| crystal | symmetry | system | functional | computed band gap [eV] |
|---|---|---|---|---|
| Co$_2$Ge$_2$Si | P$\bar{3}$m1, no. 164 | cell parameters taken from Co$_2$GaGe$_2$ | hybrid DFT (HSE06) | 0.00 |